First-principles data

Within r2SCAN, rhombohedral V2CO in R-3m is found to have a calculated band gap of 0.00 eV.
As measured, ZrO2 (P42/nmc) has a band gap of 5.8 eV (tetragonal). ZrO2 in P42/nmc was studied in revPBE, where its calculated band gap equals 4.08 eV.
Within PW91, orthorhombic BiCdS2Cl in Pnma ((100)-plane biaxial strain: -3%) is found to have a calculated band gap of 2.15 eV.
Within PW91, cubic ZnNi4Zr in F-43m is found to have a calculated band gap of 0.00 eV.